RhPdGe2 (Pmn21) | DFT (r2SCAN) | reflectance (450 nm): 51 % | reflectance (550 nm): 52 % | reflectance (633 nm): 51 % | reflectance (650 nm): 50 %
dibarium silicide (Ba2Si) (Pnma) | DFT (r2SCAN) | volume: 39 Å³/atom